Relaxed structures from a DFT study of the etch step (*O)2Si(OH)2 + H2O(g) → (*O)Si(OH)3 + *OH (H2O breaking the Si-O back bond; once the site has reacted with 1 H2O) on amorphous SiO2 with 1.4 free OH per nm²

They can include metastable forms, forms that only their symmetry keeps from distorting, and reference structures, such as a clean host or a free molecule. Many lattices were held, and may come from another functional. Learned potentials proposed many of the starting structures, and made any amorphous part.

A slab (8 H, 58 O and 29 Si atoms), relaxed in r2SCAN+rVV10 with the first 34 atoms held:
95
Lattice="12.0481 0 0 -0.1842 12.0409 0 0 0 22.5" pbc="T T F"
H 6.495 8.504 6
H 1.397 2.37 6.221
H 5.891 4.253 6.189
H 11.44 11.547 6.236
O 0.269 11.591 6.618
O 0.771 2.226 6.933
O 8.161 3.645 7.092
H 10.633 4.226 7.212
Si 6.606 3.958 7.436
Si 6.571 8.685 7.449
Si 0.771 0.764 7.654
O 7.192 10.182 7.744
H 2.94 4.14 7.884
Si 9.444 3.98 8.027
O 5.941 2.668 8.148
O 7.549 7.546 8.092
O 5.076 8.57 8.086
O 2.237 0.405 8.21
O 6.488 5.182 8.481
O 9.145 0.083 8.704
O 11.695 0.874 8.784
O 9.067 5.368 8.81
O 3.884 10.753 8.875
O 9.703 2.679 8.951
Si 7.654 6.183 8.968
Si 7.948 10.878 9.001
Si 3.326 0.06 9.347
Si 10.2 1.178 9.301
Si 4.285 9.267 9.312
O 8.806 9.659 9.647
O 2.968 8.441 9.835
O 6.863 11.426 10.101
O 5.329 9.28 10.562
O 2.308 11.819 10.685
Si 2.984 4.294 9.355
O 3.072 5.887 9.521
Si 5.343 2.503 9.634
O 4.485 1.141 9.651
O 4.341 3.699 10.009
O 1.751 3.638 10.204
O 6.601 2.629 10.641
O 7.388 6.405 10.551
Si 2.864 7.04 10.605
O 10.457 1.071 10.87
O 1.408 6.795 11.277
Si 9.113 9.526 11.275
O 9.171 3.241 11.545
O 4.1 7.12 11.666
O 10.53 10.164 11.718
Si 7.069 11.619 11.684
Si 7.734 2.516 11.762
Si 1.374 3.321 11.763
O 9.018 7.994 11.782
O 8.116 0.935 11.884
Si 10.461 2.295 11.921
O 11.813 3.157 11.869
Si 7.739 7.009 12.009
Si 5.05 8.42 11.955
O 7.957 10.336 12.086
Si 2.03 0.293 12.162
O 2.097 1.933 12.231
O 6.458 7.875 12.527
O 0.311 11.916 12.495
O 5.787 11.917 12.642
O 1.784 4.626 12.678
Si 1.206 6.165 12.765
O 4.313 9.385 13.013
Si 11.336 10.76 13.005
O 8.068 5.893 13.136
O 7.204 2.987 13.186
O 10.228 1.595 13.339
O 11.739 6.111 13.348
O 2.823 11.637 13.257
O 0.223 9.558 13.559
O 1.942 7.306 13.688
Si 3.606 10.433 14.025
O 10.245 11.324 14.13
Si 9.322 0.52 14.213
Si 6.254 0.077 14.278
O 7.687 11.705 14.323
Si 1.197 8.577 14.418
Si 7.524 2.652 14.746
Si 8.247 5.691 14.758
Si 11.4 6.348 14.947
O 2.467 9.557 14.871
O 4.851 11.167 14.867
O 6.246 1.578 14.978
O 9.789 6.145 15.101
O 8.811 1.747 15.229
O 7.841 4.171 15.278
H 7.227 7.572 15.417
O 0.081 7.783 15.363
O 7.219 6.627 15.583
O 0.099 5.254 15.882
H 11.718 4.403 16.002

A slab (10 H, 59 O and 29 Si atoms), relaxed in r2SCAN+rVV10 with the first 34 atoms held:
98
Lattice="12.0481 0 0 -0.1842 12.0409 0 0 0 22.5" pbc="T T F"
H 6.495 8.504 6
H 1.397 2.37 6.221
H 5.891 4.253 6.189
H 11.44 11.547 6.236
O 0.269 11.591 6.618
O 0.771 2.226 6.933
O 8.161 3.645 7.092
H 10.633 4.226 7.212
Si 6.606 3.958 7.436
Si 6.571 8.685 7.449
Si 0.771 0.764 7.654
O 7.192 10.182 7.744
H 2.94 4.14 7.884
Si 9.444 3.98 8.027
O 5.941 2.668 8.148
O 7.549 7.546 8.092
O 5.076 8.57 8.086
O 2.237 0.405 8.21
O 6.488 5.182 8.481
O 9.145 0.083 8.704
O 11.695 0.874 8.784
O 9.067 5.368 8.81
O 3.884 10.753 8.875
O 9.703 2.679 8.951
Si 7.654 6.183 8.968
Si 7.948 10.878 9.001
Si 3.326 0.06 9.347
Si 10.2 1.178 9.301
Si 4.285 9.267 9.312
O 8.806 9.659 9.647
O 2.968 8.441 9.835
O 6.863 11.426 10.101
O 5.329 9.28 10.562
O 2.308 11.819 10.685
Si 2.96 4.302 9.366
O 4.472 1.149 9.647
Si 5.327 2.51 9.626
O 2.996 5.892 9.571
O 4.329 3.711 10
O 1.732 3.651 10.226
O 7.335 6.414 10.537
O 6.588 2.604 10.623
Si 2.843 7.062 10.647
O 10.471 1.095 10.876
Si 9.119 9.478 11.289
O 1.414 6.909 11.391
O 9.125 3.245 11.547
Si 7.709 2.485 11.749
O 4.095 7.12 11.687
Si 7.091 11.594 11.677
Si 1.318 3.367 11.782
O 8.974 7.939 11.785
O 10.545 10.063 11.816
O 8.132 0.914 11.876
Si 10.432 2.326 11.926
O 11.756 3.227 11.863
Si 5.037 8.432 11.943
Si 7.658 6.991 12.012
O 7.978 10.319 12.084
Si 2.038 0.305 12.165
O 1.989 1.945 12.235
O 6.436 7.923 12.534
O 0.386 11.762 12.566
O 5.804 11.87 12.625
O 1.716 4.677 12.709
Si 1.109 6.216 12.832
O 4.266 9.43 12.923
O 7.805 5.81 13.108
Si 11.326 10.704 13.109
O 7.128 2.914 13.161
O 11.579 6.074 13.18
O 2.949 11.784 13.222
O 10.232 1.626 13.351
O 1.701 7.302 13.909
O 0.066 9.482 13.867
Si 3.675 10.521 13.944
Si 9.304 0.57 14.214
O 10.23 11.369 14.164
Si 6.273 0.005 14.257
O 7.705 11.702 14.319
Si 10.814 6.11 14.614
H 10.647 8.359 14.643
Si 7.323 2.576 14.737
Si 8.009 5.405 14.692
Si 1.302 8.713 14.662
O 9.606 5.053 14.757
O 2.554 9.729 14.797
O 10.13 7.568 14.85
O 4.922 11.083 14.858
O 6.121 1.475 14.962
O 8.703 1.803 15.184
O 7.251 4.086 15.314
H 8.073 7.41 15.581
O 7.546 6.606 15.664
O 11.934 5.748 15.761
O 0.792 8.376 16.151
H 0.583 7.446 16.325
H 11.672 5.086 16.406

A slab (10 H, 59 O and 29 Si atoms), relaxed in r2SCAN+rVV10 with the first 34 atoms held:
98
Lattice="12.0481 0 0 -0.1842 12.0409 0 0 0 22.5" pbc="T T F"
H 6.495 8.504 6
H 1.397 2.37 6.221
H 5.891 4.253 6.189
H 11.44 11.547 6.236
O 0.269 11.591 6.618
O 0.771 2.226 6.933
O 8.161 3.645 7.092
H 10.633 4.226 7.212
Si 6.606 3.958 7.436
Si 6.571 8.685 7.449
Si 0.771 0.764 7.654
O 7.192 10.182 7.744
H 2.94 4.14 7.884
Si 9.444 3.98 8.027
O 5.941 2.668 8.148
O 7.549 7.546 8.092
O 5.076 8.57 8.086
O 2.237 0.405 8.21
O 6.488 5.182 8.481
O 9.145 0.083 8.704
O 11.695 0.874 8.784
O 9.067 5.368 8.81
O 3.884 10.753 8.875
O 9.703 2.679 8.951
Si 7.654 6.183 8.968
Si 7.948 10.878 9.001
Si 3.326 0.06 9.347
Si 10.2 1.178 9.301
Si 4.285 9.267 9.312
O 8.806 9.659 9.647
O 2.968 8.441 9.835
O 6.863 11.426 10.101
O 5.329 9.28 10.562
O 2.308 11.819 10.685
Si 2.962 4.301 9.367
O 4.472 1.15 9.648
Si 5.329 2.509 9.626
O 2.992 5.891 9.573
O 4.333 3.713 10.001
O 1.736 3.647 10.226
O 7.337 6.412 10.538
O 6.593 2.599 10.621
Si 2.841 7.063 10.647
O 10.466 1.094 10.876
Si 9.118 9.476 11.288
O 1.413 6.911 11.395
O 9.13 3.242 11.55
Si 7.713 2.483 11.749
O 4.094 7.119 11.687
Si 7.089 11.591 11.677
Si 1.328 3.363 11.784
O 8.974 7.938 11.788
O 10.544 10.07 11.798
O 8.132 0.91 11.884
Si 10.438 2.321 11.929
O 11.766 3.217 11.868
Si 5.036 8.43 11.941
Si 7.659 6.99 12.014
O 7.975 10.314 12.084
Si 2.029 0.308 12.161
O 2.015 1.949 12.238
O 6.434 7.919 12.534
O 0.354 11.813 12.532
O 5.801 11.867 12.624
O 1.723 4.676 12.708
Si 1.119 6.214 12.836
O 4.264 9.428 12.922
O 7.808 5.814 13.116
Si 11.33 10.716 13.082
O 7.128 2.915 13.159
O 11.595 6.082 13.212
O 2.91 11.751 13.235
O 10.234 1.623 13.352
O 0.151 9.533 13.79
O 1.734 7.295 13.911
Si 3.674 10.509 13.954
Si 9.307 0.56 14.207
O 10.236 11.362 14.155
Si 6.274 0.001 14.255
O 7.705 11.695 14.318
Si 1.308 8.723 14.609
Si 7.328 2.571 14.733
O 9.63 5.022 14.723
Si 8.036 5.391 14.69
Si 10.862 6.058 14.665
O 2.589 9.689 14.837
O 4.92 11.086 14.859
O 6.124 1.473 14.959
O 10.218 7.513 15.024
O 8.705 1.793 15.181
O 7.266 4.08 15.315
H 10.831 8.165 15.399
H 8.199 7.357 15.632
O 7.612 6.592 15.681
O -0.041 5.618 15.757
O 0.645 8.381 16.056
H 0.732 7.46 16.342
H 11.734 4.984 16.425

A slab (10 H, 59 O and 29 Si atoms), relaxed in r2SCAN+rVV10 with the first 34 atoms held:
98
Lattice="12.0481 0 0 -0.1842 12.0409 0 0 0 22.5" pbc="T T F"
H 6.495 8.504 6
H 1.397 2.37 6.221
H 5.891 4.253 6.189
H 11.44 11.547 6.236
O 0.269 11.591 6.618
O 0.771 2.226 6.933
O 8.161 3.645 7.092
H 10.633 4.226 7.212
Si 6.606 3.958 7.436
Si 6.571 8.685 7.449
Si 0.771 0.764 7.654
O 7.192 10.182 7.744
H 2.94 4.14 7.884
Si 9.444 3.98 8.027
O 5.941 2.668 8.148
O 7.549 7.546 8.092
O 5.076 8.57 8.086
O 2.237 0.405 8.21
O 6.488 5.182 8.481
O 9.145 0.083 8.704
O 11.695 0.874 8.784
O 9.067 5.368 8.81
O 3.884 10.753 8.875
O 9.703 2.679 8.951
Si 7.654 6.183 8.968
Si 7.948 10.878 9.001
Si 3.326 0.06 9.347
Si 10.2 1.178 9.301
Si 4.285 9.267 9.312
O 8.806 9.659 9.647
O 2.968 8.441 9.835
O 6.863 11.426 10.101
O 5.329 9.28 10.562
O 2.308 11.819 10.685
Si 2.953 4.302 9.366
O 4.471 1.151 9.649
Si 5.326 2.514 9.627
O 2.977 5.891 9.582
O 4.322 3.712 9.999
O 1.724 3.646 10.224
O 7.337 6.421 10.534
O 6.58 2.623 10.633
Si 2.842 7.067 10.653
O 10.491 1.11 10.875
Si 9.111 9.478 11.294
O 1.419 6.925 11.415
O 9.13 3.252 11.538
Si 7.717 2.484 11.743
O 4.095 7.123 11.691
Si 7.094 11.602 11.675
O 8.145 0.915 11.832
Si 1.326 3.367 11.783
O 8.976 7.939 11.796
O 10.531 10.078 11.822
Si 10.432 2.334 11.929
O 11.765 3.233 11.902
Si 5.047 8.429 11.941
Si 7.663 6.983 12.016
O 7.963 10.314 12.084
Si 2.031 0.303 12.163
O 1.998 1.946 12.241
O 6.439 7.914 12.535
O 0.372 11.781 12.559
O 5.81 11.898 12.625
O 1.742 4.675 12.712
Si 1.121 6.218 12.848
O 4.284 9.439 12.916
O 7.793 5.788 13.093
Si 11.321 10.709 13.111
O 7.157 2.88 13.171
O 11.606 6.046 13.222
O 2.931 11.767 13.229
O 10.22 1.633 13.351
O 0.11 9.501 13.828
O 1.717 7.301 13.941
Si 3.698 10.524 13.941
Si 9.321 0.576 14.237
O 10.251 11.382 14.186
Si 6.287 0.025 14.256
O 7.718 11.719 14.301
O 9.67 4.825 14.557
Si 8.131 5.352 14.642
Si 1.31 8.743 14.614
Si 11.05 5.64 14.715
Si 7.35 2.578 14.755
O 2.604 9.7 14.813
O 4.935 11.1 14.855
O 6.14 1.483 14.987
H 0.531 4.021 15.079
O 8.723 1.795 15.221
O 7.281 4.099 15.302
O 0.152 4.799 15.496
O 7.915 6.613 15.621
O 10.665 6.938 15.605
H 8.744 7.065 15.845
H 11.377 7.522 15.938
O 0.723 8.47 16.121
H 1.349 8.163 16.783

A slab (10 H, 59 O and 29 Si atoms), relaxed in r2SCAN+rVV10 with the first 34 atoms held:
98
Lattice="12.0481 0 0 -0.1842 12.0409 0 0 0 25" pbc="T T F"
H 6.495 8.504 6
H 1.397 2.37 6.221
H 5.891 4.253 6.189
H 11.44 11.547 6.235
O 0.269 11.591 6.618
O 0.771 2.226 6.933
O 8.161 3.645 7.092
H 10.633 4.226 7.212
Si 6.606 3.958 7.436
Si 6.571 8.685 7.449
Si 0.771 0.764 7.654
O 7.192 10.182 7.744
H 2.94 4.14 7.884
Si 9.444 3.98 8.027
O 5.941 2.668 8.148
O 7.549 7.546 8.092
O 5.076 8.57 8.086
O 2.237 0.405 8.21
O 6.488 5.182 8.481
O 9.145 0.083 8.704
O 11.695 0.874 8.784
O 9.067 5.368 8.81
O 3.884 10.753 8.875
O 9.703 2.679 8.951
Si 7.654 6.183 8.968
Si 7.948 10.878 9.001
Si 3.326 0.06 9.347
Si 10.2 1.178 9.301
Si 4.285 9.267 9.312
O 8.806 9.659 9.647
O 2.968 8.441 9.835
O 6.863 11.426 10.101
O 5.329 9.28 10.562
O 2.308 11.819 10.685
Si 2.961 4.302 9.367
O 4.471 1.15 9.647
Si 5.328 2.509 9.626
O 2.989 5.892 9.573
O 4.333 3.713 10
O 1.735 3.647 10.226
O 7.336 6.412 10.537
O 6.592 2.598 10.621
Si 2.839 7.064 10.648
O 10.464 1.092 10.876
Si 9.118 9.477 11.289
O 1.411 6.912 11.398
O 9.129 3.241 11.549
Si 7.711 2.483 11.749
O 4.092 7.12 11.687
Si 7.089 11.591 11.678
Si 1.326 3.364 11.783
O 8.974 7.938 11.787
O 10.543 10.07 11.801
O 8.13 0.911 11.887
Si 10.436 2.321 11.927
O 11.764 3.217 11.864
Si 5.037 8.43 11.942
Si 7.66 6.989 12.013
O 7.975 10.315 12.085
Si 2.028 0.308 12.162
O 2.012 1.95 12.239
O 6.434 7.917 12.534
O 0.353 11.812 12.532
O 5.8 11.867 12.624
O 1.718 4.677 12.708
Si 1.115 6.215 12.839
O 4.266 9.43 12.922
O 7.812 5.811 13.111
Si 11.329 10.717 13.085
O 7.125 2.919 13.157
O 11.591 6.085 13.216
O 2.909 11.752 13.235
O 10.235 1.625 13.352
O 0.149 9.536 13.798
O 1.731 7.297 13.914
Si 3.675 10.51 13.953
Si 9.305 0.563 14.206
O 10.233 11.364 14.154
Si 6.273 0.004 14.255
O 7.704 11.697 14.32
Si 1.307 8.725 14.613
Si 7.326 2.576 14.732
O 9.628 5.031 14.733
Si 8.033 5.397 14.689
Si 10.862 6.064 14.672
O 2.59 9.69 14.836
O 4.92 11.088 14.858
O 6.122 1.476 14.958
O 10.223 7.521 15.029
O 8.703 1.798 15.177
O 7.264 4.085 15.314
H 10.834 8.169 15.412
H 8.183 7.371 15.618
O 7.6 6.603 15.668
O -0.041 5.62 15.763
O 0.651 8.384 16.063
H 11.742 4.955 16.405
H 0.743 7.464 16.351

A slab (12 H, 60 O and 29 Si atoms), relaxed in r2SCAN+rVV10 with the first 34 atoms held:
101
Lattice="12.0481 0 0 -0.1842 12.0409 0 0 0 25" pbc="T T F"
H 6.495 8.504 6
H 1.397 2.37 6.221
H 5.891 4.253 6.189
H 11.44 11.547 6.235
O 0.269 11.591 6.618
O 0.771 2.226 6.933
O 8.161 3.645 7.092
H 10.633 4.226 7.212
Si 6.606 3.958 7.436
Si 6.571 8.685 7.449
Si 0.771 0.764 7.654
O 7.192 10.182 7.744
H 2.94 4.14 7.884
Si 9.444 3.98 8.027
O 5.941 2.668 8.148
O 7.549 7.546 8.092
O 5.076 8.57 8.086
O 2.237 0.405 8.21
O 6.488 5.182 8.481
O 9.145 0.083 8.704
O 11.695 0.874 8.784
O 9.067 5.368 8.81
O 3.884 10.753 8.875
O 9.703 2.679 8.951
Si 7.654 6.183 8.968
Si 7.948 10.878 9.001
Si 3.326 0.06 9.347
Si 10.2 1.178 9.301
Si 4.285 9.267 9.312
O 8.806 9.659 9.647
O 2.968 8.441 9.835
O 6.863 11.426 10.101
O 5.329 9.28 10.562
O 2.308 11.819 10.685
Si 3.045 4.291 9.375
O 4.468 1.14 9.641
Si 5.369 2.46 9.625
O 3.075 5.881 9.573
O 4.422 3.697 10.028
O 1.822 3.629 10.225
O 6.706 2.335 10.532
O 7.297 6.422 10.523
Si 2.845 7.052 10.639
O 10.395 1.074 10.882
O 1.396 6.858 11.335
Si 9.126 9.437 11.264
O 9.098 3.196 11.623
O 11.754 3.238 11.719
O 4.078 7.122 11.698
O 10.58 9.991 11.702
Si 7.071 11.534 11.7
Si 7.687 2.443 11.779
Si 1.322 3.363 11.755
O 8.956 7.908 11.765
Si 10.463 2.318 11.931
Si 5.01 8.44 11.948
Si 7.619 6.995 11.999
O 7.999 10.289 12.078
Si 2 0.293 12.155
O 8.167 0.85 12.17
O 1.942 1.933 12.25
O 6.418 7.948 12.533
O 0.344 11.742 12.506
O 5.766 11.819 12.604
O 1.672 4.665 12.703
Si 1.041 6.202 12.789
O 4.211 9.433 12.908
O 6.85 2.975 13.008
Si 11.268 10.683 13.019
O 7.738 5.797 13.067
O 11.507 6.043 13.112
O 2.886 11.772 13.233
O 10.377 1.629 13.363
O 1.624 7.312 13.842
Si 9.144 0.576 13.926
O -0.01 9.503 13.856
Si 3.6 10.498 13.947
O 10.051 11.338 13.912
Si 6.017 12.006 14.262
O 7.606 11.653 14.397
Si 7.123 2.621 14.581
Si 10.769 6.075 14.58
Si 1.214 8.696 14.634
O 9.536 5.025 14.689
Si 7.947 5.41 14.651
H 10.59 8.333 14.673
O 8.557 1.892 14.82
O 10.076 7.528 14.82
O 2.478 9.699 14.784
O 5.984 1.479 14.865
O 4.841 11.06 14.859
O 7.12 4.106 15.211
H 11.96 2.409 15.304
H 10.563 3.001 15.426
O 7.507 6.612 15.625
H 8.098 7.375 15.604
O 11.864 5.721 15.726
O 11.453 3.054 15.806
H 11.898 4.754 15.92
O 0.69 8.327 16.106
H 0.52 7.388 16.29

A slab (12 H, 60 O and 29 Si atoms), relaxed in r2SCAN+rVV10 with the first 34 atoms held:
101
Lattice="12.0481 0 0 -0.1842 12.0409 0 0 0 25" pbc="T T F"
H 6.495 8.504 6
H 1.397 2.37 6.221
H 5.891 4.253 6.189
H 11.44 11.547 6.235
O 0.269 11.591 6.618
O 0.771 2.226 6.933
O 8.161 3.645 7.092
H 10.633 4.226 7.212
Si 6.606 3.958 7.436
Si 6.571 8.685 7.449
Si 0.771 0.764 7.654
O 7.192 10.182 7.744
H 2.94 4.14 7.884
Si 9.444 3.98 8.027
O 5.941 2.668 8.148
O 7.549 7.546 8.092
O 5.076 8.57 8.086
O 2.237 0.405 8.21
O 6.488 5.182 8.481
O 9.145 0.083 8.704
O 11.695 0.874 8.784
O 9.067 5.368 8.81
O 3.884 10.753 8.875
O 9.703 2.679 8.951
Si 7.654 6.183 8.968
Si 7.948 10.878 9.001
Si 3.326 0.06 9.347
Si 10.2 1.178 9.301
Si 4.285 9.267 9.312
O 8.806 9.659 9.647
O 2.968 8.441 9.835
O 6.863 11.426 10.101
O 5.329 9.28 10.562
O 2.308 11.819 10.685
Si 3.048 4.286 9.374
O 4.469 1.139 9.64
Si 5.37 2.456 9.622
O 3.051 5.874 9.597
O 4.434 3.701 10.027
O 1.826 3.587 10.187
O 6.734 2.306 10.488
O 7.336 6.42 10.535
Si 2.826 7.059 10.65
O 10.387 1.087 10.886
Si 9.116 9.457 11.27
O 1.377 6.903 11.355
O 9.097 3.22 11.612
O 11.776 3.253 11.693
Si 1.355 3.37 11.738
O 4.066 7.13 11.704
O 10.563 10.033 11.674
Si 7.06 11.548 11.699
Si 7.683 2.465 11.752
O 8.962 7.932 11.824
Si 10.476 2.349 11.906
Si 7.629 6.988 12.018
Si 5.005 8.44 11.951
O 7.977 10.298 12.084
Si 1.992 0.305 12.151
O 8.174 0.87 12.18
O 1.968 1.943 12.239
O 6.41 7.923 12.531
O 0.312 11.805 12.475
O 1.779 4.689 12.617
O 5.756 11.853 12.592
Si 1.08 6.19 12.802
O 6.782 3.006 12.929
O 4.231 9.443 12.919
Si 11.257 10.723 12.993
O 7.809 5.818 13.11
O 11.584 5.92 13.201
O 2.861 11.757 13.229
O 10.366 1.72 13.373
O 0.008 9.541 13.769
O 10.019 11.405 13.849
Si 9.108 0.635 13.88
H 9.826 7.177 13.876
O 1.61 7.311 13.871
Si 3.579 10.493 13.954
Si 6.166 0.011 14.252
H 11.509 3.052 14.395
O 7.58 11.73 14.409
Si 7.012 2.711 14.518
Si 11.009 5.3 14.649
O 9.723 6.587 14.634
Si 1.159 8.718 14.621
O 8.488 1.995 14.745
O 11.883 3.874 14.732
Si 8.091 5.482 14.705
O 5.92 1.534 14.823
O 9.477 4.419 14.778
O 2.465 9.683 14.786
H 9.356 3.431 14.865
O 4.824 11.088 14.851
O 7.062 4.184 15.132
O 7.493 6.479 15.835
O 11.635 5.933 16.049
H 8.005 7.279 15.975
O 0.609 8.419 16.093
H 0.156 7.559 16.212
H 0.225 5.324 16.439

A slab (12 H, 60 O and 29 Si atoms), relaxed in r2SCAN+rVV10 with the first 34 atoms held:
101
Lattice="12.0481 0 0 -0.1842 12.0409 0 0 0 25" pbc="T T F"
H 6.495 8.504 6
H 1.397 2.37 6.221
H 5.891 4.253 6.189
H 11.44 11.547 6.235
O 0.269 11.591 6.618
O 0.771 2.226 6.933
O 8.161 3.645 7.092
H 10.633 4.226 7.212
Si 6.606 3.958 7.436
Si 6.571 8.685 7.449
Si 0.771 0.764 7.654
O 7.192 10.182 7.744
H 2.94 4.14 7.884
Si 9.444 3.98 8.027
O 5.941 2.668 8.148
O 7.549 7.546 8.092
O 5.076 8.57 8.086
O 2.237 0.405 8.21
O 6.488 5.182 8.481
O 9.145 0.083 8.704
O 11.695 0.874 8.784
O 9.067 5.368 8.81
O 3.884 10.753 8.875
O 9.703 2.679 8.951
Si 7.654 6.183 8.968
Si 7.948 10.878 9.001
Si 3.326 0.06 9.347
Si 10.2 1.178 9.301
Si 4.285 9.267 9.312
O 8.806 9.659 9.647
O 2.968 8.441 9.835
O 6.863 11.426 10.101
O 5.329 9.28 10.562
O 2.308 11.819 10.685
Si 3.046 4.29 9.372
O 4.469 1.138 9.633
Si 5.365 2.458 9.624
O 3.109 5.883 9.556
O 4.417 3.693 10.029
O 1.816 3.65 10.227
O 6.687 2.338 10.545
O 7.296 6.42 10.528
Si 2.857 7.045 10.623
O 10.385 1.075 10.885
O 1.412 6.846 11.304
Si 9.124 9.438 11.268
O 9.09 3.196 11.573
O 11.758 3.223 11.728
O 4.092 7.109 11.7
O 10.572 9.998 11.697
Si 7.065 11.531 11.699
Si 7.685 2.453 11.778
Si 1.325 3.358 11.757
O 8.946 7.906 11.769
Si 10.447 2.325 11.931
Si 5 8.459 11.944
Si 7.614 7.002 12.004
O 7.99 10.286 12.075
Si 1.978 0.29 12.154
O 8.139 0.857 12.18
O 1.965 1.934 12.238
O 6.401 7.958 12.535
O 0.302 11.783 12.477
O 5.744 11.783 12.587
O 1.678 4.663 12.707
Si 1.037 6.205 12.755
O 4.162 9.418 12.896
O 6.871 3.007 13.018
O 11.506 6.028 13.015
Si 11.255 10.693 13.017
O 7.666 5.821 13.113
O 2.836 11.738 13.247
H 4.822 5.981 13.347
O 10.318 1.665 13.375
O 1.599 7.298 13.826
O 0.033 9.541 13.808
Si 9.118 0.58 13.937
O 10.035 11.358 13.9
Si 3.554 10.468 13.961
O 5.175 5.503 14.107
Si 5.988 11.974 14.243
O 9.8 4.418 14.261
Si 6.754 5.488 14.447
Si 10.721 5.735 14.424
O 7.581 11.642 14.389
Si 7.077 2.604 14.591
Si 1.162 8.683 14.624
H 9.967 3.564 14.674
O 5.936 1.45 14.817
O 9.894 7.064 14.775
O 2.467 9.645 14.816
O 4.819 11.024 14.849
O 8.508 1.88 14.864
H 9.015 7.004 15.186
O 6.963 4.065 15.265
O 7.244 6.651 15.495
H 0.403 4.826 15.613
O 11.829 5.558 15.633
O 0.656 8.295 16.098
H 0.287 7.405 16.197
H 6.878 6.629 16.383

A slab (12 H, 60 O and 29 Si atoms), relaxed in r2SCAN+rVV10 with the first 34 atoms held:
101
Lattice="12.0481 0 0 -0.1842 12.0409 0 0 0 25" pbc="T T F"
H 6.495 8.504 6
H 1.397 2.37 6.221
H 5.891 4.253 6.189
H 11.44 11.547 6.235
O 0.269 11.591 6.618
O 0.771 2.226 6.933
O 8.161 3.645 7.092
H 10.633 4.226 7.212
Si 6.606 3.958 7.436
Si 6.571 8.685 7.449
Si 0.771 0.764 7.654
O 7.192 10.182 7.744
H 2.94 4.14 7.884
Si 9.444 3.98 8.027
O 5.941 2.668 8.148
O 7.549 7.546 8.092
O 5.076 8.57 8.086
O 2.237 0.405 8.21
O 6.488 5.182 8.481
O 9.145 0.083 8.704
O 11.695 0.874 8.784
O 9.067 5.368 8.81
O 3.884 10.753 8.875
O 9.703 2.679 8.951
Si 7.654 6.183 8.968
Si 7.948 10.878 9.001
Si 3.326 0.06 9.347
Si 10.2 1.178 9.301
Si 4.285 9.267 9.312
O 8.806 9.659 9.647
O 2.968 8.441 9.835
O 6.863 11.426 10.101
O 5.329 9.28 10.562
O 2.308 11.819 10.685
Si 3.049 4.288 9.374
O 4.467 1.141 9.641
Si 5.371 2.458 9.625
O 3.07 5.878 9.575
O 4.427 3.698 10.028
O 1.828 3.615 10.221
O 6.709 2.326 10.529
O 7.297 6.422 10.522
Si 2.841 7.052 10.638
O 10.389 1.077 10.883
O 1.389 6.865 11.329
Si 9.124 9.434 11.265
O 9.095 3.199 11.618
O 11.76 3.236 11.713
O 4.074 7.122 11.698
O 10.578 9.993 11.693
Si 7.068 11.531 11.701
Si 7.686 2.443 11.779
Si 1.328 3.363 11.753
O 8.954 7.906 11.769
Si 10.462 2.326 11.924
Si 5.009 8.437 11.946
Si 7.62 6.991 12.001
O 7.994 10.286 12.077
Si 1.987 0.293 12.151
O 8.17 0.848 12.177
O 1.955 1.938 12.265
O 6.415 7.943 12.531
O 0.31 11.788 12.472
O 5.76 11.822 12.599
O 1.687 4.67 12.688
Si 1.04 6.201 12.781
O 4.206 9.433 12.902
O 6.843 2.974 13.004
Si 11.264 10.699 13.002
O 7.74 5.793 13.066
O 11.513 6.033 13.12
O 2.844 11.744 13.245
O 10.378 1.649 13.366
O 1.636 7.311 13.833
O 0.056 9.563 13.812
Si 9.131 0.575 13.92
O 10.047 11.351 13.895
Si 3.595 10.485 13.952
Si 6.012 12.006 14.259
O 7.596 11.639 14.391
H 11.527 2.469 14.64
Si 7.121 2.618 14.578
O 9.565 4.977 14.637
Si 7.985 5.388 14.641
Si 10.83 5.984 14.619
Si 1.212 8.708 14.586
O 8.542 1.875 14.812
O 2.506 9.659 14.814
O 5.974 1.479 14.859
H 1.004 2.454 14.891
O 4.833 11.063 14.856
O 10.22 7.443 15.016
O 0.191 2.896 15.151
O 7.127 4.103 15.205
H 10.831 8.048 15.468
O 7.596 6.603 15.622
H 8.255 7.311 15.633
H 0.132 4.582 15.652
O -0.083 5.542 15.692
O 0.584 8.317 16.034
H 0.702 7.394 16.305
